Simulation summary

Q: What does HSE06 give for orthorhombic BiGa$_2$OF$_7$ in Imm2?
A: The calculated lowest direct bandgap is 6.02 eV, the calculated E$_g$ (with SOC) is 5.26 eV and the calculated smallest direct gap including spin–orbit coupling (SOC) is 5.38 eV.

Task: estimate the HSE06 result for orthorhombic Pb$_3$O$_2$(CO$_3$) in Pnma.
Answer: calculated lowest direct bandgap 3.57 eV, calculated E$_g$ (with SOC) 3.35 eV and calculated smallest direct gap including spin–orbit coupling (SOC) 3.45 eV

Q: What does HSE06 give for Ba9Y2Si6O24 in R-3?
A: The calculated lowest direct bandgap is 6.41 eV and the calculated E$_g$ (with SOC) is 6.27 eV.

Q: What does HSE06 give for monoclinic Fr$_2$AmO$_2$F$_4$ in C2/m?
A: The calculated lowest direct bandgap is 3.74 eV.

Task: estimate the HSE06 result for cubic K$_2$NaGdF$_6$ in Fm-3m.
Answer: calculated lowest direct bandgap 8.05 eV

Q: What does HSE06 give for monoclinic C$_{14}$H$_{11}$NO$_4$ in C2/c?
A: The calculated lowest direct bandgap is 2.89 eV and the calculated E$_g$ (with SOC) is 2.89 eV.

Task: estimate the HSE06 result for MnScPaO6 in P312.
Answer: calculated lowest direct bandgap 3.75 eV and calculated E$_g$ (with SOC) 3.59 eV

Q: What does HSE06 give for tetragonal Cu$_2$IBr in I-42d?
A: The calculated lowest direct bandgap is 2.47 eV, the calculated E$_g$ (with SOC) is 2.32 eV and the calculated smallest direct gap including spin–orbit coupling (SOC) is 2.32 eV.

Task: estimate the HSE06 result for rhombohedral LiBa$_3$SbO$_6$ in R-3c.
Answer: calculated lowest direct bandgap 5.12 eV, calculated E$_g$ (with SOC) 4.89 eV and calculated smallest direct gap including spin–orbit coupling (SOC) 5.10 eV

Q: What does HSE06 give for Na3La2CeS6 in C2/m?
A: The calculated lowest direct bandgap is 2.91 eV.

Q: What does r2SCAN+rVV10 give for orthorhombic AcTeBr in Pnma?
A: The calculated lowest direct bandgap is 1.41 eV and the calculated E$_g$ (with SOC) is 1.18 eV.

Q: What does r2SCAN give for trigonal RbKIrF$_6$ in P312?
A: The calculated lowest direct bandgap is 0.65 eV.